## La2Au [Pnma, #62]
r²SCAN results
ΔE_H* (r2SCAN): -1.053 eV
DFT-r2SCAN CO adsorption energy: -3.02 eV